| Compound | System | Method | Remark | ¹⁷O quadrupole coupling constant (C_Q) [MHz] |
|---|---|---|---|---|
| amorphous InGaZnO4 of low density (5.24 g/cm³) | O atom (bonded to 1 Ga and 2 Zn; 3.05 Å from the defect) at interstitial H (charge -1; as a hydroxyl; nearest metals Zn at 2.5 Å, Ga at 2.7 Å, In at 2.9 Å, Ga at 3.3 Å and Ga at 3.6 Å) | HSE06 on r²SCAN geometries | such values missed their lab check; a learned potential made the glass; metals trap two of the electrons, and in HSE06 such forms are almost never as stable as charge +1; includes a lasting rearrangement of the glass; the sign means little, as η is near 1 | 4.12 |